DFT results

compound  symmetry  theory  result
Ba3PdSn3  C2/m  r2SCAN meta-GGA  minimum Pd–Sn interatomic distance 2.68 angstrom; shortest Sn–Sn distance 2.97 angstrom; minimum Ba–Pd interatomic distance 3.47 angstrom; minimum Ba–Sn interatomic distance 3.52 angstrom
Y2CrGaC  P4/mmm  r2SCAN meta-GGA  minimum Cr–C interatomic distance 1.96 angstrom; minimum Y–C interatomic distance 2.48 angstrom; minimum Y–Ga interatomic distance 3.16 angstrom
Fr2CdH4  Pnma  r2SCAN meta-GGA  minimum Cd–H interatomic distance 1.83 angstrom; minimum Fr–H interatomic distance 3.15 angstrom
RbKZn2Cl6  C2/c  r²SCAN+rVV10  minimum Zn–Cl interatomic distance 2.24 angstrom; minimum Rb–Cl interatomic distance 3.19 angstrom; minimum K–Cl interatomic distance 3.22 angstrom